Calculated properties

free-standing (110) slab of polar orthorhombic (Pca21) ZrO2 with 3 cation layers, uncapped clean surfaces, c-axis polar by r²SCAN+rVV10 (remark: not checked against measurements; the film left that phase as it relaxed, and what it became depends on the search) -> mean cation–O bond length for 2-coordinate O at the surface 2.00 Å, average Bader charge of 2-fold coordinated surface O -1.24 e, mean cation–O bond length for 3-coordinate O at the surface 2.14 Å, average Bader charge of 3-fold coordinated surface O -1.33 e
Al(Me-amd) adsorbed on Ru(10-15), Me-amd: N,N'-dimethylacetamidinate by rev-vdW-DF2 -> d(C–C) in the adsorbate 1.50 Å
α-cristobalite SiO2(101) with 4.9 single silanols per nm², O atom (in C3H7Cl2HfO; bonded to C and Hf) of the adsorbed product of the step O-HfCl3* + iPrOH → O-HfCl2(OiPr)* + HCl (earlier: HfCl4 binds at O-H and loses Cl as HCl), coverage 0.61 per nm² by PBEsol ΔSCF on r²SCAN+rVV10 geometries (remark: its lab check passed, but had no case like this; the product may have lower forms) -> BE(O 1s) relative to E_vac of the surface prior to adsorption (single-line experimental calibration) 537.11 eV, O 1s binding energy shift relative to the substrate peak -0.83 eV
InGaZnO4 (amorphous, low density, 5.24 g/cm³), Ga atom (bonded to 4 O; 3.40 Å from the defect) at an O vacancy (charge 0; the missing O was bonded to 2 In and 2 Zn; nearest metals In at 1.5 Å, Zn at 2.3 Å, In at 2.3 Å, Zn at 3.3 Å and Ga at 3.4 Å) by LAK on r²SCAN geometries (remark: such values missed their lab check; a learned potential made the glass) -> ⁷¹Ga C_Q 16.6 MHz
SiClI3 adsorbed on the Si-terminated (10-11) surface of hexagonal MoSi2 by optB88-vdW//rev-vdW-DF2 (remark: the same calculation in rev-vdW-DF2 missed its lab check) -> binding energy to the surface (negative if bound) -0.85 eV, formation energy ΔEf with respect to gaseous HCl, SiH4, HI and H2 -3.68 eV
Ga in place of one Al atom in the top plane of the Al/Ni-terminated NiAl(110) surface by RPBE on rescaled rev-vdW-DF2 geometries (remark: the same calculation in rev-vdW-DF2 missed its lab check on pure metals) -> substitutional incorporation energy (Ga source: gaseous GaH3 minus 3/2 H2, Al sink: crystalline Al) -1.01 eV, segregation energy relative to the equivalent site 4.2 Å below the surface (negative if this site is favored) -0.44 eV
Si (Fd-3m), recoiling Si atom, bonded to 4 Si, 144-atom cell at 0 K, kicked about 3° off [100], 52° from pointing at a bonded neighbour, on a line that passes 1.9 Å from the Si atom 1.4 Å ahead by r²SCAN molecular dynamics (remark: not checked against measurements; may be too low, as the damage wasn't relaxed) -> displacement threshold energy Ed for creating a stable defect of any kind 15.0 eV, minimum recoil energy to create a vacancy–interstitial pair of either the recoiling atom or another atom 16.4 eV
OH-covered Cu2O(100) (5.6 bridging OH per nm²), a model for native Cu oxide, reaction [C5H7O2]* + MoCl5 → Cl* + [C5H7O2]MoCl4* at a full inhibitor layer of acetylacetone (enol) (bound by Hacac + OH* → C5H7O2* + H2O; 2.8 per nm²), less one molecule per cell,, 1.43 nm² supercell by r²SCAN+rVV10 (remark: its electronic state is in doubt) -> transition-state Mo–O distance (reacting atoms) 2.75 Å, transition-state Cl–Cu distance (reacting atoms) 2.12 Å, transition-state Mo–Cl distance (reacting atoms) 2.50 Å, transition-state O–Cu distance (reacting atoms) 3.17 Å
InBr3⁻ + C2H4⁺ ion-pair channel of gas-phase InBr3(C2H4) under electron impact by ωB97M-V//ωB97X-D3(BJ) (remark: not checked against measurements) -> thermochemical onset at 0 K 8.33 eV
hcp Ru(0001) / C49 HfSi2(001) junction, stack given from the bottom upwards, 17:4 matched surface cells, coherency strain up to 1.8%, azimuthal misorientation 11° between successive crystals' close-packed rows by DFT-r2SCAN (remark: this method missed its lab check; an idealized interface) -> interfacial work of adhesion, HfSi2 overlayer on Ru 3.66 J/m²
otherwise H-covered Si(001)-2×1, reaction SiH2Cl2(g) → SiH2Cl* + Cl* (dissociative adsorption; SiH2Cl goes to the P atom and Cl to the Si atom) at the two atoms of one dimer (bare Si and bare P), 2.36 nm² cell by transition-state theory on r²SCAN+rVV10 (remark: this method missed its lab check on barriers; a barrierless path may exist) -> log10 of the reaction rate per free site in s⁻¹ from the gas at 1 Torr and 400 °C -4.2, log10 of the reaction rate per free site in s⁻¹ from the gas at 1 Torr and 600 °C -2.8, log10 of the reaction rate per free site in s⁻¹ from the gas at 1 Torr and 800 °C -1.9, log10 of the reaction rate per free site in s⁻¹ from the gas at 1 Torr and 1000 °C -1.2, lg(k/s⁻¹), adsorbed state → TS, at 400 °C 4.5, lg(k/s⁻¹), adsorbed state → TS, at 600 °C 6.2
the transition state of the gas-phase reaction MoOCl4 + Si(OH)(OSiH3)3 → MoO(OSi(OSiH3)3)Cl3 + HCl, singlet path; second reactant: a molecular model of a lone silanol; surface modeled: silica by ωB97X-D3(BJ) -> incipient H–Cl bond distance 1.54 Å, Mayer bond order (MBO) of the H–Cl bond being formed 0.54